Computed values

Within DFT (PBEsol), Au6Ag2Ge (Cmmm, No. 65) (remark: without LO-TO splitting) is found to have a top zone-centre optical mode of 168 cm^-1. Within EAM (force field), CoPt4Cu5 (P-1) is found to have a lowest optical-branch frequency at the BZ center (negative for an imaginary mode) of 68.41 cm^-1. Within DFT (r2SCAN), a (100) slab of Sr2Pd2Ga (Fdd2, No. 43) (5.1 Å film) (remark: doubtful: it includes the strain energy of another functional's geometry) is found to have a surface energy σ of 0.88 J m⁻². Within r²SCAN+D3(BJ), a neutral La-on-Ba antisite in BaLa2O4 (Cmcm) (28-atom cell, from the pure elements) is found to have a defect formation enthalpy ΔHf of -0.10 eV.